DFT results

indium(I) chloride (Cmcm, #63)
functional: optB86b-vdW
energy of formation: -0.98 eV/atom
observed: InCl (P213): formation enthalpy -186.2 kJ/mol (298.15 K)

barium aluminum niobate (Fm-3m, #225), temperature: 600, doping: 21
functional: r2SCAN
complexity factor with 10²¹ electrons per cm³ at 600 K: 4.8
ratio of the best axis's peak power factor with electrons at 600 K to the worst axis's at that doping: 1.0
complexity factor with 10²¹ holes per cm³ at 600 K: 4.7
ratio of the best axis's peak power factor with holes at 600 K to the worst axis's at that doping: 1.0